First-principles data

| Formula | System | Functional | Remark | d_min(O–Al) [Å] | Longest O–Al bond [Å] | H···A hydrogen-bond length (accepted from N) [Å] |
|---|---|---|---|---|---|---|
| amorphous Al₂O₃ with 7.2 OH groups/nm² | surface O atom (bonded to 2 Al; accepting an H bond from N; 2.3 Å below the adsorbate-free surface's top heavy atom) beside reacted Hf(NEtMe)4 (turned into C12H33HfN4 (with H from the slab, on O)), coverage 0.45 × 10¹⁴ cm⁻² | r2SCAN+rVV10 | one small patch, and a learned potential made the glass; the surface is metastable, as it has a lower form; other products may be lower | 1.74 | 1.77 | 1.81 |